Simulation summary

Task: estimate the r2SCAN+D3(BJ) result for NaP2SbSe6 [C2, #5].
Answer: average distance from the Na site to its 6 nearest neighbors 2.952 Å

Task: estimate the r2SCAN meta-GGA result for BaPbHf2O6 [P4/mmm, #123] (remark: doubtful: it includes the strain energy of another functional's geometry).
Answer: ΔHf -3.27 eV atom⁻¹

Q: What does GFN1-xTB (tight binding) give for zirconium diselenide [P42/nmc, #137]?
A: The calculated band-gap energy is 0.45 eV.
When ZrSe2 (phase not stated) is measured, the band gap is 1.2 eV (single crystal, 298 K, indirect, E perpendicular to c, optical transmission).

Q: What does DFT-LDA give for TiOBr2 [P4/mmm]?
A: The cell volume per atom is 23.2 Å³/atom.

Task: estimate the MACE-MPA-0 (machine-learned potential) result for Sc2TaNbO8 [Immm, #71].
Answer: G_Hill 86.30 GPa, VRH Young's modulus 223.2 GPa, polycrystalline Poisson's ratio ν (Hill average) 0.293, polycrystalline longitudinal sound velocity 7.282 km s⁻¹, transverse elastic wave velocity in the polycrystal 3.939 km s⁻¹ and Debye characteristic temperature from elastic data 568.0 K

Task: estimate the r2SCAN meta-GGA result for hafnium titanate [C2/m, #12] (biaxially strained by +4.5% in the (001) plane, cell otherwise fixed).
Answer: electron effective mass 2.96 m_e

Q: What does HSEsol give for Na4LiBr5 [I4/mmm, #139] (+1% [001] uniaxial strain, lateral dimensions fixed)?
A: The calculated lowest direct band-gap energy E_dir is 5.099 eV.

Q: What does r2SCAN meta-GGA give for Hf5N5O2 [C2/m, #12] (-1% strain applied along the [010] axis)?
A: The longest Hf bond length in the first coordination shell is 2.395 Å and the average Poisson strain is 0.213 %.

Task: estimate the DFT (PBE) result for AlLuO3 [C2/m, #12].
Answer: calculated band-gap energy 2.98 eV

Q: What does MACE-MPA-0 (machine-learned potential) give for Sr2SnZrS2O4 [I4/m]?
A: The cell volume per atom is 17.1 Å³/atom.

Q: What does DFT-LDA give for γ′-Fe3NiN (-0.75% strain applied along the [110] axis) (remark: doubtful: it includes the strain energy of another functional's geometry)?
A: The strain energy Es is -2.187 meV atom⁻¹.

Task: estimate the SCAN result for a nanosheet of TiSn2S3Se3 (uniaxial Δa/a0 = +1%, with a the shortest lattice vector).
Answer: calculated band-gap energy 0.34 eV

Q: What does HSEsol give for PtTa2P3F3 [Cm, #8]?
A: The calculated band-gap energy is 0.81 eV.

Task: estimate the r2SCAN meta-GGA result for SiGe5N8 [Pm, #6] (+1.5% biaxial strain parallel to (001)).
Answer: electron effective mass 0.28 m_e

Task: estimate the rev-vdW-DF2 result for LaCeB6C6 [R3m, #160] (remark: doubtful).
Answer: electronic density of states near the Fermi level (within about 0.4 eV) 0.488 states/eV per atom

Task: estimate the DFT (PBEsol) result for Zr4Co2In5 [P2/m, #10].
Answer: cell volume per atom 19.6 Å³/atom